Relaxed structures from a DFT study of RuCp2 adsorbed on Si(100)-(2×1), with one Br on each dimer atom

They can include metastable forms and reference structures, such as a clean host or a free molecule. Learned potentials proposed many of the starting structures, and made any amorphous part.

A slab (Br8C10H26RuSi56), relaxed in r2SCAN+rVV10 with the first 32 atoms held:
101
Lattice="10.8715 0 0 0 10.8715 0 0 0 32" pbc="T T F"
H 0.806 0.806 5.004
H 6.24 0.804 5
H 1.912 1.912 5.004
H 7.349 1.914 5
H 3.524 3.524 5.004
H 8.958 3.522 5
H 4.63 4.63 5.004
H 10.067 4.632 5
H 0.804 6.24 5
H 6.242 6.242 5.004
H 1.914 7.349 5
H 7.348 7.348 5.004
H 3.522 8.958 5
H 8.959 8.959 5.004
H 4.632 10.067 5
H 10.066 10.066 5.004
Si 0 0 5.927
Si 5.436 0 5.927
Si 2.718 2.718 5.927
Si 8.154 2.718 5.927
Si 0 5.436 5.927
Si 5.436 5.436 5.927
Si 2.718 8.154 5.927
Si 8.154 8.154 5.927
Si 4.077 1.359 7.286
Si 9.513 1.359 7.286
Si 1.359 4.077 7.286
Si 6.795 4.077 7.286
Si 4.077 6.795 7.286
Si 9.513 6.795 7.286
Si 1.359 9.513 7.286
Si 6.795 9.513 7.286
Si 8.132 0.022 8.643
Si 5.457 2.697 8.643
Si 10.85 2.74 8.643
Si 8.175 5.415 8.643
Si 2.696 5.458 8.643
Si 0.022 8.132 8.643
Si 5.414 8.176 8.643
Si 2.739 10.85 8.643
Si 1.359 1.36 9.922
Si 4.076 4.078 9.922
Si 6.794 6.795 9.922
Si 9.513 9.513 9.922
Si 6.795 1.359 10.077
Si 9.513 4.078 10.078
Si 1.359 6.795 10.078
Si 4.076 9.512 10.078
Si 0 0 11.243
Si 2.718 2.719 11.244
Si 5.435 5.436 11.244
Si 8.153 8.154 11.243
Si 5.435 0 11.473
Si 8.154 2.719 11.473
Si 0 5.437 11.477
Si 2.718 8.153 11.477
Si 9.577 1.295 12.723
Si 4.012 1.425 12.723
Si 1.426 4.013 12.727
Si 6.729 4.142 12.723
Si 4.142 6.728 12.727
Si 9.447 6.862 12.726
Si 6.859 9.448 12.723
Si 1.292 9.578 12.726
Si 2.213 0.506 13.931
Si 0.505 2.212 13.932
Si 4.933 3.221 13.933
Si 3.226 4.928 13.938
Si 7.648 5.941 13.931
Si 5.942 7.649 13.932
Si 10.363 8.662 13.935
Si 8.657 10.369 13.931
Br 8.142 0.012 16.031
Br 5.448 2.706 16.033
Br 10.862 2.721 16.035
Br 2.713 5.441 16.041
Br 8.156 5.426 16.034
Br 0.005 8.149 16.038
Br 5.434 8.164 16.035
Br 2.728 10.869 16.034
H 0.028 5.467 17.314
H 2.686 8.125 17.314
C 0.031 5.515 18.391
C 2.638 8.123 18.39
H 9.355 7.074 18.827
H 1.079 9.67 18.826
H 1.57 3.99 18.955
H 4.164 6.585 18.956
C 10.083 6.366 19.194
C 1.787 8.942 19.193
C 0.848 4.731 19.262
C 3.422 7.307 19.262
Ru 1.31 6.844 19.568
C 0.532 5.098 20.606
C 10.393 6.107 20.564
C 3.056 7.623 20.606
C 2.046 8.633 20.563
H 9.941 6.588 21.418
H 1.564 9.085 21.417
H 0.977 4.683 21.498
H 3.47 7.179 21.498

A slab (Br8C10H26RuSi56), relaxed in r2SCAN+rVV10 with the first 32 atoms held:
101
Lattice="10.8715 0 0 0 10.8715 0 0 0 32" pbc="T T F"
H 0.806 0.806 5.004
H 6.24 0.804 5
H 1.912 1.912 5.004
H 7.349 1.914 5
H 3.524 3.524 5.004
H 8.958 3.522 5
H 4.63 4.63 5.004
H 10.067 4.632 5
H 0.804 6.24 5
H 6.242 6.242 5.004
H 1.914 7.349 5
H 7.348 7.348 5.004
H 3.522 8.958 5
H 8.959 8.959 5.004
H 4.632 10.067 5
H 10.066 10.066 5.004
Si 0 0 5.927
Si 5.436 0 5.927
Si 2.718 2.718 5.927
Si 8.154 2.718 5.927
Si 0 5.436 5.927
Si 5.436 5.436 5.927
Si 2.718 8.154 5.927
Si 8.154 8.154 5.927
Si 4.077 1.359 7.286
Si 9.513 1.359 7.286
Si 1.359 4.077 7.286
Si 6.795 4.077 7.286
Si 4.077 6.795 7.286
Si 9.513 6.795 7.286
Si 1.359 9.513 7.286
Si 6.795 9.513 7.286
Si 8.132 0.022 8.643
Si 5.457 2.696 8.643
Si 10.85 2.74 8.643
Si 8.176 5.414 8.643
Si 2.696 5.458 8.643
Si 0.022 8.132 8.643
Si 5.414 8.175 8.643
Si 2.74 10.85 8.643
Si 1.359 1.358 9.921
Si 4.076 4.077 9.922
Si 6.794 6.794 9.921
Si 9.512 9.511 9.922
Si 6.794 1.359 10.076
Si 9.513 4.077 10.077
Si 1.359 6.794 10.078
Si 4.075 9.511 10.077
Si 2.717 2.717 11.243
Si 5.435 5.436 11.243
Si 8.153 8.153 11.243
Si 0 10.87 11.243
Si 5.435 -0.001 11.473
Si 8.153 2.718 11.473
Si 0 5.436 11.476
Si 2.717 8.153 11.476
Si 9.576 1.293 12.722
Si 4.011 1.423 12.723
Si 1.425 4.01 12.725
Si 6.729 4.141 12.722
Si 4.141 6.727 12.725
Si 9.446 6.861 12.726
Si 6.858 9.447 12.722
Si 1.291 9.576 12.726
Si 2.212 0.504 13.931
Si 0.503 2.21 13.93
Si 4.932 3.22 13.931
Si 3.225 4.926 13.934
Si 7.646 5.94 13.93
Si 5.94 7.648 13.93
Si 10.361 8.661 13.936
Si 8.655 10.368 13.931
Br 8.138 0.011 16.031
Br 5.445 2.704 16.031
Br 10.858 2.716 16.032
Br 2.709 5.437 16.037
Br 8.15 5.423 16.033
Br 0 8.146 16.039
Br 5.429 8.161 16.033
Br 2.725 10.867 16.034
H 0.013 5.456 17.288
H 2.672 8.116 17.309
C 0.047 5.465 18.366
C 2.654 8.073 18.386
H 1.6 3.92 18.83
H 4.195 6.517 18.851
H 9.385 7.006 18.902
H 1.106 9.6 18.922
C 0.887 4.649 19.184
C 10.123 6.285 19.222
C 3.462 7.227 19.205
C 1.824 8.861 19.242
Ru 1.359 6.75 19.553
C 0.61 4.966 20.549
C 10.471 5.976 20.572
C 3.134 7.492 20.569
C 2.122 8.502 20.592
H 1.079 4.519 21.411
H 3.573 7.016 21.431
H 10.045 6.425 21.456
H 1.665 8.92 21.475

A slab (Br8C10H26RuSi56), relaxed in r2SCAN+rVV10 with the first 32 atoms held:
101
Lattice="10.8715 0 0 0 10.8715 0 0 0 32" pbc="T T F"
H 0.806 0.806 5.004
H 6.24 0.804 5
H 1.912 1.912 5.004
H 7.349 1.914 5
H 3.524 3.524 5.004
H 8.958 3.522 5
H 4.63 4.63 5.004
H 10.067 4.632 5
H 0.804 6.24 5
H 6.242 6.242 5.004
H 1.914 7.349 5
H 7.348 7.348 5.004
H 3.522 8.958 5
H 8.959 8.959 5.004
H 4.632 10.067 5
H 10.066 10.066 5.004
Si 0 0 5.927
Si 5.436 0 5.927
Si 2.718 2.718 5.927
Si 8.154 2.718 5.927
Si 0 5.436 5.927
Si 5.436 5.436 5.927
Si 2.718 8.154 5.927
Si 8.154 8.154 5.927
Si 4.077 1.359 7.286
Si 9.513 1.359 7.286
Si 1.359 4.077 7.286
Si 6.795 4.077 7.286
Si 4.077 6.795 7.286
Si 9.513 6.795 7.286
Si 1.359 9.513 7.286
Si 6.795 9.513 7.286
Si 8.132 0.022 8.643
Si 5.457 2.697 8.643
Si 10.85 2.74 8.643
Si 8.176 5.415 8.642
Si 2.696 5.458 8.643
Si 0.022 8.132 8.643
Si 5.414 8.176 8.642
Si 2.74 10.851 8.642
Si 1.359 1.36 9.922
Si 4.076 4.077 9.922
Si 6.796 6.795 9.921
Si 9.512 9.512 9.922
Si 6.795 1.36 10.077
Si 9.514 4.078 10.077
Si 1.358 6.794 10.078
Si 4.077 9.514 10.076
Si -0.001 0.001 11.242
Si 2.716 2.72 11.245
Si 5.437 5.437 11.241
Si 8.153 8.154 11.244
Si 5.436 0.001 11.474
Si 8.154 2.72 11.473
Si 0 5.436 11.478
Si 2.718 8.154 11.472
Si 9.577 1.294 12.722
Si 4.012 1.425 12.723
Si 1.425 4.013 12.729
Si 6.73 4.144 12.722
Si 4.143 6.732 12.72
Si 9.447 6.862 12.727
Si 6.86 9.448 12.725
Si 1.293 9.578 12.722
Si 2.212 0.504 13.93
Si 0.502 2.211 13.933
Si 4.932 3.225 13.93
Si 3.227 4.936 13.932
Si 7.646 5.942 13.934
Si 5.938 7.651 13.933
Si 10.366 8.663 13.933
Si 8.657 10.37 13.933
Br 8.14 0.015 16.031
Br 0.001 2.71 16.041
Br 5.447 2.709 16.029
Br 2.726 5.432 16.038
Br 8.154 5.432 16.037
Br 0.003 8.152 16.035
Br 5.421 8.166 16.032
Br 2.728 10.857 16.03
H 0.031 5.378 17.315
H 2.647 2.756 17.522
C 0.06 5.455 18.39
C 2.646 2.872 18.593
H 1.607 7.039 18.741
H 4.194 4.455 18.925
H 9.399 3.958 19.046
C 0.894 6.336 19.145
H 1.107 1.389 19.257
C 3.466 3.773 19.339
C 10.134 4.705 19.307
C 1.83 2.148 19.514
Ru 1.369 4.274 19.678
C 0.612 6.129 20.53
C 10.476 5.121 20.63
C 3.157 3.606 20.724
C 2.146 2.602 20.832
H 1.076 6.646 21.356
H 3.609 4.141 21.544
H 10.045 4.744 21.545
H 1.701 2.246 21.748
